FeRhCoSi (space group F-43m, #216) (uniaxially strained by +2% along [001]) was studied in SCAN+rVV10, where its density of states within about 0.2 eV of the Fermi level equals 0.639 states/eV per atom, its mean Fermi velocity equals 3.664 10⁵ m/s, its spin polarisation near the Fermi level equals -49.75 % and its largest spin moment on one atom equals 3.208 μB.
Within r²SCAN, HfZrCN (space group Pmn2_1, #31) is found to have a density of states within about 0.2 eV of the Fermi level of 0.212 states/eV per atom.
Mg2NbPd3 (space group P4/mmm, #123) was studied in AM05, where its density of states within about 0.2 eV of the Fermi level equals 0.453 states/eV per atom.
ScRh2NiB (space group P4/mmm) (+3% biaxial strain in the (110) plane) was studied in r²SCAN, where its density of states within about 0.2 eV of the Fermi level equals 0.062 states/eV per atom, its energy relative to the unstrained cell equals 24.06 meV/atom and its mean in-plane stress, positive in tension equals 9.568 GPa.
Within HSE, FeRh4Ge3 (space group P4/mmm, #123) is found to have a density of states within about 0.2 eV of the Fermi level of 0.392 states/eV per atom, a spin polarisation near the Fermi level of -12.81 % and a largest spin moment on one atom of 3.580 μB.
Within LDA, La2AlPb (space group Amm2, #38) is found to have a density of states within about 0.2 eV of the Fermi level of 1.035 states/eV per atom and a mean Fermi velocity of 2.329 10⁵ m/s.
PdAl2 (space group I4/mmm, #139) was studied in GGA-PBEsol, where its density of states within about 0.2 eV of the Fermi level equals 0.220 states/eV per atom, its mean Fermi velocity equals 10.07 10⁵ m/s and its energy relative to the Fm-3m structure equals 13.00 meV/atom.
Within MS2, Zr2HfC2N (space group P-3m1, #164) (keeping the Zr2NbC2N lattice) is found to have a density of states within about 0.2 eV of the Fermi level of 0.164 states/eV per atom.